Calculated properties

Cd2SiGeP3Bi (P1); r²SCAN; cell volume per atom 24.4 Å³ per atom
SnPd2Ag3 (C2, monoclinic); PET-OMAD-S (machine-learned potential); cell volume per atom 16.6 Å³ per atom